DFT results

compound, method, remark, inverse interface capacitance with frozen ions [m²/F], added equivalent oxide thickness with frozen ions [Å]
trigonal SiO2 (10-10) on top of body-centered cubic W (110), r2SCAN+rVV10, an idealized interface; this method failed its lab check, -2.6, -0.9
P21 HfZrO4(10-2) on Fm-3m Al(111), r2SCAN+rVV10, an idealized interface; this method failed its lab check, 0.7, 0.2
"amorphous Ge3N4 on top of Ge (001), slab 1 of 3", r2SCAN+rVV10, an idealized interface; not checked against measurements, 1.1, 0.4
"I-42d SiO2(001), distorted by relaxation, on Fm-3m TaN(100)", r2SCAN+rVV10, an idealized interface; this method failed its lab check, 3.0, 1.0
cubic BaF2 (111) on top of single-layer ZrS2, r2SCAN+rVV10, an idealized interface; this method failed its lab check, 8.5, 2.9
monoclinic Nb2O5 (100) on top of tetragonal MoO2 (101), r2SCAN+rVV10, carriers leaked into the film; an idealized interface; this method failed its lab check, -0.4, -0.1
"epitaxial SrHfO3 on top of Ge (001), with 4 added O atoms", r2SCAN+rVV10, an idealized interface; not checked against measurements, 7.4, 2.6
tetragonal Zr3GeO8 (001) on top of cubic TaN (100), r2SCAN+rVV10, an idealized interface; this method failed its lab check, 0.3, 0.1
hexagonal BN (0001) on top of single-layer ZrS2, r2SCAN+rVV10, an idealized interface; this method failed its lab check, 7.6, 2.6
tetragonal Zr3GeO8 (101) on top of single-layer WSe2, r2SCAN+rVV10, an idealized interface; this method failed its lab check, 9.1, 3.2
hexagonal BN (0001) on top of cubic TiN (100), r2SCAN+rVV10, an idealized interface; this method failed its lab check, 0.9, 0.3
tetragonal LaOF (001) on top of single-layer MoS2, r2SCAN+rVV10, an idealized interface; this method failed its lab check, 8.6, 3.0
"P42/nmc ZrO2(100), distorted by relaxation, on Fm-3m Ag(110)", r2SCAN+rVV10, an idealized interface; this method failed its lab check, 2.6, 0.9
tetragonal LaOCl (001) on top of fcc Cu (100), r2SCAN+rVV10, an idealized interface; this method failed its lab check, -0.4, -0.1
P3221 SiO2(10-10) on Fm-3m Ir(111), r2SCAN+rVV10, an idealized interface; this method failed its lab check, -3.3, -1.1
rhombohedral LaAlO3 (11-20) (distorted by relaxation) on top of cubic TiN (100), r2SCAN+rVV10, carriers leaked into the film; an idealized interface; this method failed its lab check, 0.1, 0.0
Pnma YScO3(100) on Fm-3m NiSi2(110), r2SCAN+rVV10, an idealized interface; this method failed its lab check, 0.5, 0.2
monoclinic HfZrO4 (001) on top of cubic TaN (100), r2SCAN+rVV10, carriers leaked into the film; an idealized interface; this method failed its lab check, -3.0, -1.0
rhombohedral Ga2O3 (0001) on top of fcc Ni (111), r2SCAN+rVV10, an idealized interface; this method failed its lab check, -1.6, -0.5
"tetragonal TeO2 (110) on top of cubic CoSi2 (111), which rearranged", r2SCAN+rVV10, an idealized interface; this method failed its lab check, 2.5, 0.9
cubic MgAl2O4 (110) on top of body-centered cubic W (110), r2SCAN+rVV10, an idealized interface; this method failed its lab check, -1.1, -0.4
trigonal Ca(OH)2 (0001) on top of hexagonal Co (0001), r2SCAN+rVV10, an idealized interface; this method failed its lab check, 0.8, 0.3
"cubic ZrO2 (110) (distorted by relaxation) on top of face-centered cubic Al (110), which rearranged", r2SCAN+rVV10, an idealized interface; this method failed its lab check, -1.2, -0.4
cubic MgAl2O4 (100) on top of hexagonal WC (10-10), r2SCAN+rVV10, an idealized interface; this method failed its lab check, 1.9, 0.6